Task: estimate the r2SCAN+U result for BiFe2AsO6 (Cmc21).
Answer: largest altermagnetic splitting 0.25 eV, mean altermagnetic splitting 0.071 eV and lead of the best altermagnetic order over the best other 0.7 meV per magnetic atom

Task: estimate the r²SCAN result for orthorhombic K2CuMn2(SH)S3 (#26).
Answer: largest altermagnetic splitting 0.25 eV, mean altermagnetic splitting 0.056 eV and lead of the best altermagnetic order over the best other 1.0 meV per magnetic atom